crystal & symmetry & method & bulk modulus [GPa] \\
\hline
Ni$_2$NbZr$_2$ & Immm & PBEsol & 154 \\
Ba$_6$SSe$_3$Te$_2$ & C2/m & PET-OMAD-S (machine-learned potential) & 36 \\
SrBaTe$_2$O$_6$ & R$\bar{3}$ & MACE-MPA-0+D3(BJ) (machine-learned potential) & 41 \\
Cd$_2$AgSc & Fm$\bar{3}$m & PBEsol & 97 \\